Ta5Mo4Fe [P4/mmm, #123], neutral vacancy on the Fe sublattice (V_Fe), 40-atom cell by PBEsol (remark: doubtful) => net spin moment of the cell 0.726 μB
tetragonal GeO2, Au-for-Ge substitution (Au_Ge), 1 in 8 by SOGGA (remark: doubtful) => net spin moment of the cell 0.500 μB, largest spin moment on one atom 0.211 μB
Hg2ZnS3 [C2, #5], Ga-for-Hg substitution (Ga_Hg), 12.5% Ga by r²SCAN+D3(BJ) => net spin moment of the cell 0.971 μB, largest spin moment on one atom 0.172 μB
MnBi2GeS6 [R3, #146], Sb-for-Bi substitution (Sb_Bi) (site 1 of 2), 1 in 6 by r²SCAN+rVV10 (remark: not the ground state) => net spin moment of the cell 15 μB, largest spin moment on one atom 4.351 μB
InGaZnO4 [R3m, #160], W-for-Ga substitution (W_Ga), 1 in 4 by r2SCAN (remark: doubtful: the moment doesn't fit the electron count, so bands are partly filled on this k-mesh) => net spin moment of the cell 2.111 μB, largest spin moment on one atom 1.015 μB
Cs2RbAlCl6 [Fm-3m, #225], neutral Rb self-interstitial (Rb_i), 30-atom cell by N12 (remark: doubtful: the moment doesn't fit the electron count, so bands are partly filled on this k-mesh) => net spin moment of the cell 0.781 μB, largest spin moment on one atom 0.204 μB
Ba2SiSSe3 [P21/m, #11], P-for-Se substitution (P_Se) (site 1 of 2), 16.7% P by r2SCAN => net spin moment of the cell 1 μB, largest spin moment on one atom 0.402 μB
WMo3Se5Te3 [Pm, #6], neutral W antisite on the Te site (W_Te) (site 3 of 3), 24-atom cell by r2SCAN => net spin moment of the cell 2 μB, largest spin moment on one atom 0.995 μB
MgSc2SnN4 [Pmm2, #25], neutral vacancy on the N sublattice (V_N) (next to 2 Mg, 2 Sc and 1 Sn), 32-atom cell by r²SCAN+D3(BJ)-ATM (remark: doubtful) => net spin moment of the cell 0.111 μB, largest spin moment on one atom 0.003 μB
FrLiHgSe2 [I-4m2, #119], Bi-for-Se substitution (Bi_Se), 1 in 10 by PBEsol => net spin moment of the cell 1 μB, largest spin moment on one atom 0.314 μB
RbTaSBr4 [C2, #5], neutral Br antisite on the S site (Br_S), 28-atom cell by rVV10 => net spin moment of the cell 1 μB, largest spin moment on one atom 0.383 μB
HfSnS3Se [P3m1, #156], P-for-S substitution (P_S) (site 4 of 6), 1 in 18 by r²SCAN+D3(BJ) => net spin moment of the cell 1 μB, largest spin moment on one atom 0.455 μB
KMnSbCl6 [P312, #149], neutral H at an interstitial site (H_i), 27-atom cell by r2SCAN => net spin moment of the cell 14 μB, largest spin moment on one atom 4.523 μB
Cr2Si2O7 [C2/m], neutral O vacancy (site 3 of 3), 33-atom cell by r²SCAN+rVV10 (remark: not the ground state) => net spin moment of the cell 18 μB, largest spin moment on one atom 2.755 μB
BaZrO3 [I4/mcm], C substituting for O (6-fold site), 1 in 24 by PBEsol => net spin moment of the cell 2 μB, largest spin moment on one atom 1.084 μB
Ta2O5 [Pmmn], In substituting for Ta, 25% In by LDA (remark: doubtful: the moment doesn't fit the electron count, so bands are partly filled on this k-mesh) => net spin moment of the cell 1.116 μB, largest spin moment on one atom 0.589 μB
Gd2Ge2O7 [P1, #1], neutral vacancy on the Gd sublattice (V_Gd) (site 2 of 4), 44-atom cell by PBEsol (remark: doubtful) => net spin moment of the cell 48 μB, largest spin moment on one atom 6.885 μB
johachidolite CaAlB3O7, neutral vacancy on the B sublattice (V_B) (site 1 of 2), 48-atom cell by MGGAC => net spin moment of the cell 2.99 μB, largest spin moment on one atom 0.566 μB
stannite-type Cu2HgSnTe4, vanadium-for-Cu substitution, 1 in 8 by r2SCAN (remark: doubtful: the moment doesn't fit the electron count, so bands are partly filled on this k-mesh) => net spin moment of the cell 3.53 μB, largest spin moment on one atom 2.679 μB
Ga7AlAs8 [R3, #146], Ti-for-Ga substitution (Ti_Ga) (site 3 of 3), 1 in 14 by AM05 => net spin moment of the cell 0.926 μB, largest spin moment on one atom 0.614 μB
CsRb4I5 [R-3m, #166], Ba-for-Rb substitution (Ba_Rb) (site 2 of 2), 1 in 12 by HSE06 (remark: doubtful) => net spin moment of the cell 0.500 μB, largest spin moment on one atom 0.112 μB
Ga2SbBi [P-4m2, #115], neutral vacancy on the Bi sublattice (V_Bi), 32-atom cell by HSE06 (remark: doubtful) => net spin moment of the cell 0.250 μB, largest spin moment on one atom 0.024 μB
NpN [Fm-3m], Hf substituting for Np, 1 in 16 by HSE06 => net spin moment of the cell 51.18 μB, largest spin moment on one atom 2.889 μB
Na4NiTeO6 [P-1, #2], neutral vacancy on the Na sublattice (V_Na) (site 5 of 5), 48-atom cell by r²SCAN+rVV10 => net spin moment of the cell 7 μB, largest spin moment on one atom 1.664 μB
CdIn2S2Se2 [C2, #5], neutral vacancy on the In sublattice (V_In) (site 1 of 2), 35-atom cell by PBEsol+D3(BJ) => net spin moment of the cell 1 μB, largest spin moment on one atom 0.207 μB
LaNiO6At [P312, #149], Zr-for-La substitution (Zr_La), 1 in 6 by LDA (remark: doubtful: the moment doesn't fit the electron count, so bands are partly filled on this k-mesh) => net spin moment of the cell 0.882 μB, largest spin moment on one atom 0.097 μB
CdZnO2 [I-42d, #122], neutral vacancy on the Zn sublattice (V_Zn), 32-atom cell by PBEsol+D3(BJ) => net spin moment of the cell 1.909 μB, largest spin moment on one atom 0.323 μB
Sc6NiGa2 [P-62m], neutral Ni-on-Sc antisite (13-fold site), 27-atom cell by PBEsol (remark: doubtful) => net spin moment of the cell 2.401 μB
In4Ga3Sb7 [Cm], neutral Sb-on-Ga antisite (site 1 of 3), 42-atom cell by HISS (remark: doubtful) => net spin moment of the cell 0.491 μB, largest spin moment on one atom 0.062 μB
Zn3V2O8 [Cmce], Co substituting for V, 1 in 4 by PBEsol+U => net spin moment of the cell 4 μB, largest spin moment on one atom 2.662 μB
Ni2SiO4 [Fd-3m, #227], B-for-Ni substitution (B_Ni), 1 in 8 by r²SCAN+rVV10 => net spin moment of the cell 13 μB, largest spin moment on one atom 1.656 μB
NiTa2O6 [P42/mnm, #136], Ag-for-Ta substitution (Ag_Ta), 25% Ag by r2SCAN => net spin moment of the cell 2 μB, largest spin moment on one atom 0.958 μB